DFT results

[HSE06] Li2MnO2 (I-42d): magnetic moment = 0.00 μB per atom
[r²SCAN+U+rVV10] CoSnNbO6 (P2): magnetic moment = 0.00 μB per atom
[r²SCAN] TlBa2IrTa2O9 (P-3m1): magnetic moment = 0.00 μB per atom
[r²SCAN+rVV10] YPd3Bi3 (P3m1): magnetic moment = 0.00 μB per atom
[r²SCAN+rVV10] Sc2MgGeP4 (P21): magnetic moment = 0.00 μB per atom
[r²SCAN+rVV10] CoHfS3 (P3m1) (remark: the magnetic order is undecided): magnetic moment = 0.01 μB per atom
[r²SCAN] Ca4Ru3SbO14 (R-3m): magnetic moment = 0.00 μB per atom
[r²SCAN+rVV10] Mg2Ga2PN5 (Pna21): magnetic moment = 0.00 μB per atom
[r²SCAN] ZrTi2Ni3As (Pmm2) (remark: the magnetic order is undecided): magnetic moment = 0.02 μB per atom
[HSEsol] Cs2Au2CdBi2 (C2/m): magnetic moment = 0.00 μB per atom
[r²SCAN+rVV10] Li2Si2O5·10H2O (Cc): magnetic moment = 0.00 μB per atom
[r²SCAN] PrNiSb (F-43m) (remark: 4f moments left out): magnetic moment = 0.00 μB per atom
[r²SCAN+rVV10] CSb7 (Fmmm): magnetic moment = 0.00 μB per atom
[r²SCAN] La4YTi4N10 (C2/m): magnetic moment = 0.00 μB per atom
[r²SCAN] LaNi2Al5 (Immm): magnetic moment = 0.00 μB per atom
[r²SCAN] SrCuRuO5 (C2/c): magnetic moment = 0.00 μB per atom
[r²SCAN] Ta3N (P6322): magnetic moment = 0.00 μB per atom
[r²SCAN+rVV10] VOSe (P2/m) (remark: the magnetic order is undecided): magnetic moment = 0.35 μB per atom
[r²SCAN] NbIr2Zn (I4/mmm): magnetic moment = 0.00 μB per atom
[r²SCAN] Mn3Ni24Ge4Sb (Pm-3m): magnetic moment = 0.62 μB per atom
[r²SCAN] MgIr2Zn5 (Amm2): magnetic moment = 0.00 μB per atom
[r²SCAN] LiZr2S3 (P6322): magnetic moment = 0.00 μB per atom
[r²SCANh] Cu2TiO3 (C2/m): magnetic moment = 0.00 μB per atom
[r²SCAN+rVV10] NbRuS4 (Pm): magnetic moment = 0.00 μB per atom